Calculated properties

Within DFT-r2SCAN, the (100) surface of LaPd2Sb2 (space group P4/nmm) (4.6 Å film) is found to have an average nearest-neighbor distance of 2.737 Å, a film thickness (nucleus to nucleus) of 3.102 Å and a closest atom–atom distance of 2.686 Å.